When the reaction Ru(MeCp)2(g) + 24 N2O(g) → Ru(s) + 12 CO2(g) + 7 H2(g) + 24 N2(g) is calculated with rev-vdW-DF2 (remark: this method missed its lab check, putting depositions too far uphill), the reaction energy (electronic) is -53.92 eV, the ΔG at 200 °C with each gas at 1 bar is -68.26 eV, the ΔG at 300 °C with each gas at 1 bar is -70.77 eV and the ΔG at 400 °C with each gas at 1 bar is -73.35 eV.
We ran optB88-vdW//rev-vdW-DF2 on the reaction of MoCl₄ gas with 2 SiH₄ gas to form solid molybdenum, 2 SiCl₂(g) and 4 H₂(g) (remark: this method missed its lab check, putting depositions too far uphill) and found that its reaction energy (electronic) is 0.30 eV, its ΔG at 200 °C with each gas at 1 bar is -1.63 eV, its ΔG at 300 °C with each gas at 1 bar is -1.99 eV and its ΔG at 400 °C with each gas at 1 bar is -2.36 eV.
When the reaction NbCl5(g) + 2 SiCl4(g) + 13/2 H2(g) → NbSi2(s) + 13 HCl(g) is calculated with optB88-vdW//rev-vdW-DF2 (remark: this method missed its lab check, putting depositions too far uphill), the reaction energy (electronic) is 8.77 eV, the ΔG at 200 °C with each gas at 1 bar is 6.15 eV, the ΔG at 300 °C with each gas at 1 bar is 5.60 eV and the ΔG at 400 °C with each gas at 1 bar is 5.06 eV.
We ran rev-vdW-DF2 on the reaction 7/4 CoSi2(s) + SiH3N(CH3)2(g) → 1/4 Si3N4(s) + 7/4 CoSi(s) + 2 SiC(s) + 9/2 H2(g) (remark: not checked against measurements) and found that its reaction energy (electronic) is -1.85 eV, its ΔG at 200 °C with each gas at 1 bar is -4.07 eV, its ΔG at 300 °C with each gas at 1 bar is -4.39 eV and its ΔG at 400 °C with each gas at 1 bar is -4.71 eV.